* CsVHP3O10 in C2/c, monoclinic: r2SCAN+U electrons per atom (filled shells, Cs 5p) 6.0, band centre from the valence band top (filled shells, Cs 5p) -7.18 eV, electrons per atom (filled shells, V 3d) 3.0, band centre from the valence band top (filled shells, V 3d) -2.11 eV, electrons per atom (filled shells, H 1s) 0.4, band centre from the valence band top (filled shells, H 1s) -9.15 eV
* C4H8CdCl2N8 in P21/c, monoclinic: r2SCAN+rVV10 electron mass (at 4° from c) 0.81 m_e, electron mass (at 4° from the normal to the bc plane) 0.91 m_e, electron mass (along b) 1.3 m_e